Calculations on LaSi₂NbO₈ (No. 119) with MACE-MPA-0 (machine-learned potential) yield a lowest optical phonon at the zone centre (negative if imaginary) of 103.2 cm⁻¹.

Calculations on SnGeTe₂ (No. 166) (+3.6% biaxial strain parallel to (0001)) with PBEsol yield a lowest optical phonon at the zone centre (negative if imaginary) of -72.41 cm⁻¹.

Calculations on In₂Al₃PSb₄ (No. 160) with PET-OMat-S (machine-learned potential) yield a lowest optical phonon at the zone centre (negative if imaginary) of 27.83 cm⁻¹.

With PBEsol, we obtain for TiSnSi2O8 (Immm) a lowest optical phonon at the zone centre (negative if imaginary) of 120.8 cm⁻¹, a mean electronic relative permittivity of 4.827 and a long-wavelength refractive index (mean over directions) of 2.197.

Calculations on TiTa (No. 65) (under uniaxial strain of -2.4% in the [100] direction, other dimensions fixed) with PBEsol yield a lowest optical phonon at the zone centre (negative if imaginary) of 38.12 cm⁻¹.

With PBEsol, we obtain for half-Heusler ZrCoSb (No. 216) a lowest optical phonon at the zone centre (negative if imaginary) of 207.9 cm⁻¹, a mean electronic relative permittivity of 18.21, a long-wavelength refractive index (mean over directions) of 4.268 and a birefringence (extraordinary less ordinary index) of 0.000.

With PET-OMat-S (machine-learned potential), we obtain for HfZrV₂O₈ (No. 89) a lowest optical phonon at the zone centre (negative if imaginary) of -103.8 cm⁻¹.

Calculations on MgGeN₂ (No. 166) with vdW-DF-C09 yield a lowest optical phonon at the zone centre (negative if imaginary) of 220.8 cm⁻¹.

With MACE-MPA-0 (machine-learned potential), we obtain for Cs₂AgCuO₂ (No. 12) a lowest optical phonon at the zone centre (negative if imaginary) of 32.73 cm⁻¹.

Calculations on wurtzite GaAs (No. 186) (-1.2% biaxial strain parallel to (0001)) with GFN1-xTB (tight binding) yield a lowest optical phonon at the zone centre (negative if imaginary) of 45.82 cm⁻¹.

Calculations on TiMoS₄ (No. 187) with PBE+D3(BJ) yield a lowest optical phonon at the zone centre (negative if imaginary) of 34.00 cm⁻¹.

Calculations on Cu₂PI (No. 166) with PET-OMat-S (machine-learned potential) yield a lowest optical phonon at the zone centre (negative if imaginary) of -35.29 cm⁻¹.